Computed values

At the RPBE//r2SCAN+rVV10 level, the reaction O-SiH3* + H2Se → O-SiH2(SeH)* + H2 (co-reactant's ligand exchange; following O-H* + SiH3(NiPr2) → O-SiH3* + HNiPr2; the grafted Si is bonded to one O of the surface) on α-cristobalite SiO2(101) at a hydroxyl coverage of 4.9 nm⁻² (one OH per silanol Si) (A_cell = 1.63 nm²) (remark: r2SCAN+rVV10 missed its lab check on barriers) shows an E_act (adsorbed reactants → TS) of 1.67 eV, a TS energy relative to isolated reactants of 1.64 eV and a backward activation energy from the adsorbed product complex of 2.15 eV.